Simulation summary

N₂H₄ adsorbed on Ru(0001) precovered with 1.3 chd per nm², 1.59 nm² cell, chd: 1,3-cyclohexadiene by optB88-vdW//rev-vdW-DF2 (remark: the same calculation in rev-vdW-DF2 missed its lab check on clean surfaces; the search may have missed a lower arrangement of the layer; the clean surface's cell may differ in width) -> ΔΔE_ads vs. clean surface (positive = weaker binding) 0.35 eV